Simulation summary

Task: estimate the ωB97X-D3(BJ) result for gaseous InF3(PMe3)⁻ (doublet, anion of: trifluoro(trimethylphosphine)indium).
Answer: widest F–In–P angle 80 deg